First-principles data

| crystal | symmetry | system | theory | remark | result |
|---|---|---|---|---|---|
| low-density a-InGaZnO$_4$ model with ρ = 5.24 g·cm⁻³ | - | O atom (neighbours Ga at 1.82 Å (which has 3 O), Zn at 1.89 Å (4 O), Zn at 1.94 Å (4 O); 2.87 Å from the defect) at interstitial H (charge -1; as H on metal; nearest metals Ga at 1.6 Å, Zn at 3.1 Å, Zn at 3.2 Å, Ga at 3.2 Å and Zn at 3.3 Å) | LAK ΔSCF on r2SCAN geometries | not checked against measurements; a learned potential made the glass; usually not the lowest form at this charge; without the cell's charged background, about 0.2 eV higher per unit of positive charge | core-level O 1s binding-energy shift (relative to its element's mean in the defect-free film) -0.64 eV |
| pyrrole adsorbed on Mo(110), with half a layer of O in threefold hollows (2×1) | - | molecular adsorption, coverage 0.89 nm⁻² | r2SCAN+rVV10 | - | net Bader charge on the adsorbate 0.18 e; work function change on adsorption -0.84 eV |
| 4H-SiC | P63mc | F on C's site, on the quasi-cubic site of C, net spin 1 μB at charge +2 and 0 μB at charge +1 | DFT (r2SCAN) | one charge is never the lowest (negative U); such values missed their lab check | relaxation energy (charge +2, from the geometry of charge +1) 0.97 eV; Huang Rhys factor (charge +2, from the geometry of charge +1) 34; effective phonon energy (charge +2, along the +2/+1 configuration coordinate) 27 meV; relaxation energy (charge +1, from the geometry of charge +2) 0.64 eV; Huang Rhys factor (charge +1, from the geometry of charge +2) 18; effective phonon energy (charge +1, along the +2/+1 configuration coordinate) 32 meV |
| sinoite (disilicon dinitride oxide) | - | Al-for-Si substitution (Al$_{Si}$), charge +1, spin 1, about C1 symmetry, nucleus: N with 2 Si at 1.69 to 1.71 Å and 1 Al at 1.79 Å, 2.9 Å from the atom with the most spin | DD-PBE0 on HSE06 geometries | - | isotropic ¹⁴N hyperfine coupling a 3.37 MHz; axial ¹⁴N hyperfine coupling b (A∥ = a + 2b) 1.51 MHz; quadrupole coupling eQVzz/h of ¹⁴N -1.35 MHz; net spin on the atom (in its Voronoi cell) 0.059 electrons |
| gaseous SiHEt2 | - | name: diethylhydridosilicon | ωB97X-D3(BJ) | - | zero-point energy 3.805 eV |
| gas-phase reaction CH3CH2SH + Si(OH)(OSiH3)3 → H2O + Si(OSiH3)3(SCH2CH3) | - | second reactant: a molecular model of a lone silanol; surface modeled: silica | transition-state theory with Eckart tunneling on r2SCAN-D4//ωB97X-D3(BJ) | not checked against measurements | log10 of the rate constant in cm³ molecule⁻¹ s⁻¹ (100 °C, high-pressure limit) -35.4; log10 of the rate constant in cm³ molecule⁻¹ s⁻¹ (200 °C, high-pressure limit) -31.5; log10 of the rate constant in cm³ molecule⁻¹ s⁻¹ (300 °C, high-pressure limit) -28.9; log10 of the rate constant in cm³ molecule⁻¹ s⁻¹ (400 °C, high-pressure limit) -27.1 |
| CH$_3$CCH* dissociation to CH$_3$C* + CH* on Mo$_3$Si(110)-Si | - | - | optB88-vdW//rev-vdW-DF2 | not checked against measurements | reaction energy (each species adsorbed separately) 0.49 eV |
| reaction Al(N(CH3)2)2(CH3O)* → Al(N(CH3)2)2* + CH3O* on Al-terminated Al3Ta(110) | - | - | harmonic transition-state theory on RPBE//rev-vdW-DF2 | - | log10 of the forward rate constant in s⁻¹ (200 °C) 7.7; log10 of the forward rate constant in s⁻¹ (300 °C) 8.8; log10 of the forward rate constant in s⁻¹ (400 °C) 9.6; log10 of the backward rate constant in s⁻¹ (300 °C, per site at unit coverages) 10.1; log10 of the reaction probability per collision from the gas (300 °C) 0.0 |